Simulation summary

La3Bi2Te (P-3m1); DFT-LDA; computed energy band gap 0.00 eV
Pt3In2 (P63/mmc), Hf substituting for In (site 2 of 3), 1 in 16; DFT (r2SCAN); unit-cell edge length a 5.610 angstrom; c-axis length 13.88 angstrom; average distance from the dopant site to its 6 nearest neighbors 2.714 angstrom; ΔV_atom/V_atom 0.236 %
NbPt, (100)-oriented film, ~9 Å thick; PBEsol+SOC; workfunction 4.83 eV
VRuNiGa (100) surface (I-4m2), 5.7 Å thick layer; DFT-LDA; workfunction 4.83 eV